First-principles data

At the HSE06 level, ordered Cd0.6Zn0.2Hg0.2Se0.8Te0.2 (Cm) (remark: doubtful: it includes the strain energy of another functional's geometry) shows a ΔE_mix vs. Cm Cd3Hg2Se4Te and Cm Cd3Zn2Se4Te of 4.635 meV/atom.